{"compound": "clean GaAs(110) surface", "system": "Cl atom (bonded to Ga of the surface) of reacted Si2Cl6 (split into Cl5Si2 (on As) and Cl (on Ga)), coverage 0.74 per nm²", "method": "HSE06 ΔSCF on r2SCAN+rVV10 geometries", "remark": "not checked against measurements; other products may be lower", "Cl 2p3/2 binding energy minus that of Cl bonded to Si in gaseous Si2Cl6 [eV]": -3.60}
{"compound": "freestanding anatase-phase (I41/amd) TiO2 nanosheet with (101) faces and 6 cation layers", "system": "2×1 cell, bare, doped with 1 Si for Ti per 39 Å² cell, dopants in the middle layers", "method": "r2SCAN+rVV10", "remark": "not checked against measurements", "mean change on doping in the bond vectors of cation layer 1, counted from the surface, mean of both faces [Å]": 0.01, "mean change on doping in the bond vectors of cation layer 2, counted from the surface, mean of both faces [Å]": 0.04, "mean change on doping in the bond vectors of cation layer 3, counted from the surface, mean of both faces [Å]": 0.08}